Calculated properties

| crystal | space group | case | theory | remark | result |
|---|---|---|---|---|---|
| indium zinc oxide (amorphous, 1 In per 1 Zn) | - | Zn atom (bonded to 4 O; 3.00 Å from the defect) at interstitial H (charge -1; as H on metal; nearest metals Zn at 1.8 Å, In at 1.9 Å, Zn at 2.0 Å, Zn at 3.0 Å and In at 3.1 Å) | HSE06 on r2SCAN geometries | such values missed their lab check; a learned potential made the glass; it may ionize in a larger cell; usually not the lowest form at this charge | quadrupole coupling C_Q of ⁶⁷Zn -18.8 MHz |
| β-Ga2O3 | C2/m | Hg on Ga's site, on the Ga site with 6 O neighbours at a mean 2.00 Å, net spin 2 μB at charge +1 and 1 μB at charge 0 | hybrid DFT (HSE06) | the host also self-traps holes; such energies were too low in their lab check | vertical emission energy if radiative (hole capture at charge 0) 0.33 eV; vertical photoionization energy (hole release from charge +1) 1.98 eV |
| H2O on the α-cristobalite SiO2(101) facet with 4.9 NH2 moieties per nm² | - | coverage 0.61 per nm², intact | RPA+rSE@PBEsol//r2SCAN+rVV10 | not checked against measurements; the surface is metastable, as it has a lower form | adsorption energy (negative if bound) -0.53 eV |
| GaN | - | vacant Ga site paired with H at an interstitial site, charge -1, spin 1/2, about C1 symmetry, nucleus: Ga with 4 N at 1.94 to 1.95 Å, 4.74 Å from the atom with the most spin | r2SCAN on HSE06 geometries | - | quadrupole coupling eQVzz/h of ⁶⁹Ga 2.31 MHz; net spin on the atom (in its Voronoi cell) 0.003 electrons |